Simulation summary

The etch step (*N)SiF3 + HCOOH(g) → *NH + SiF3(OCHO)(g) (HCOOH breaking the last Si-N back bond; once the site has reacted with 2 HF) on β-Si3N4(0001) with 6.0 NH2 and 6.0 NH per nm² (1.50 nm² cell) was studied in ωB97M-V//r2SCAN+rVV10 with a CCSD(T) cluster correction (remark: not checked against measurements), where its adsorption energy before reaction (negative if bound) equals -0.67 eV, its reaction energy (from the separated reactants to the separated products) equals -0.09 eV, its reaction energy (from the separated reactants to the adsorbed products, before desorption) equals -0.74 eV and its desorption energy of the gaseous product equals 0.65 eV.
Within ωB97M-V//r2SCAN+rVV10, the etch step (*Si)2(*SiH)SiH + H2O2(g) → (*Si)(*SiH)SiH(OH) + *Si(OH) (H2O2 breaking the Si-Si back bond) on Si(100)-(2×1), with one H on each dimer atom (1.18 nm² cell) (remark: not checked against measurements) is found to have an adsorption energy before reaction (negative if bound) of -0.30 eV and a reaction energy (from the separated reactants to the product) of -4.27 eV.
The etch step (*O)Si(OH)3 + HCOOH(g) → *OH + Si(OCHO)(OH)3(g) (HCOOH breaking the last Si-O back bond; once the site has reacted with 2 H2O) on amorphous SiO2 with 4.1 OH per nm² (at the Si that starts bonded to O at 1.61, O at 1.61, O at 1.63 and O at 1.65 Å, whose 1.63 Å bond breaks, 1.45 nm² cell) was studied in HSE06-D3(BJ)//r2SCAN+rVV10 with a CCSD(T) cluster correction (remark: not checked against measurements; one patch of a glass that a learned potential made; one site of one small amorphous model; the surface is metastable, as it has a lower form), where its adsorption energy before reaction (negative if bound) equals -0.93 eV, its reaction energy (from the separated reactants to the separated products) equals 0.85 eV, its reaction energy (from the separated reactants to the adsorbed products, before desorption) equals -0.42 eV and its desorption energy of the gaseous product equals 1.27 eV.
The reaction O-H* + ZrCl4 → O-ZrCl3* + HCl (first ligand exchange) on hydroxylated wurtzite ZnO(10-10), with 3.0 terminal OH, 3.0 bridging OH and 3.0 H2O per nm² (1.34 nm² cell) was studied in rev-vdW-DF2//r2SCAN+rVV10 (remark: not checked against measurements; other bonds change too), where its adsorption energy before reaction (negative if bound) equals -1.80 eV, its reaction energy (from the separated reactants to the separated products) equals -0.72 eV, its reaction energy (from the separated reactants to the adsorbed products, before desorption) equals -0.73 eV and its desorption energy of the gaseous product equals 0.01 eV.
Within HSE06-D3(BJ)//r2SCAN+rVV10, the reaction SiHCl3(g) → SiHCl2* + Cl* (dissociative adsorption) at two neighbouring rebonded atoms at a step's foot (bare Ge and bare Ge) on otherwise H-covered Si(001)-2×1 with rebonded SB steps (4.73 nm² cell) (remark: not checked against measurements) is found to have an adsorption energy before reaction (negative if bound) of -0.57 eV and a reaction energy (from the separated reactants to the product) of -2.06 eV.
The reaction SiH4(g) → SiH3* + H* (dissociative adsorption; SiH3 goes to the Ge rest atom and H to the Ge adatom) at an adatom and the nearest rest atom (bare Ge and bare Ge) on clean Ge(111)-(2×2) adatom reconstruction (1.66 nm² supercell) was studied in HSE06-D3(BJ)//r2SCAN+rVV10 (remark: not checked against measurements), where its adsorption energy before reaction (negative if bound) equals -0.37 eV and its reaction energy (from the separated reactants to the product) equals -1.09 eV.
Within ωB97M-V//r2SCAN+rVV10, the reaction C2H4(g) → C2H4* (addition to dangling bonds; one C atom bonds to each site) at an atom of a step's edge and a top atom bonded to it (bare Si and bare C) on H-covered 4H-SiC(000-1) with bilayer steps, apart from the reacting sites (2.62 nm² supercell) (remark: not checked against measurements) is found to have an adsorption energy before reaction (negative if bound) of -0.42 eV and a reaction energy (from the separated reactants to the product) of -2.53 eV.
The etch step CCl4(g) → CCl2 (on 1 O) + 2 Cl (each on 1 Ti) (CCl4 breaking its C-Cl bond) on adsorbate-free rutile-type TiO₂(110) (1.15 nm² supercell) was studied in RPBE//r2SCAN+rVV10 (remark: not checked against measurements; sensitive to the slab's thickness), where its adsorption energy before reaction (negative if bound) equals 0.45 eV and its reaction energy (from the separated reactants to the product) equals -1.25 eV.